H2Pa2SSe in P-3m1, no. 164; r²SCAN; plasma energy: 1.83 eV; RMS Fermi velocity: 1.86 ×10⁵ m/s; bulk resistivity × electron mean free path: 29.4 ×10⁻¹⁶ Ω m²; ω_p,min: 1.10 eV; maximum plasma energy ħω_p: 2.10 eV; electrical resistivity times electron mean free path (ρ·λ) for transport along the best axis: 23.0 ×10⁻¹⁶ Ω m²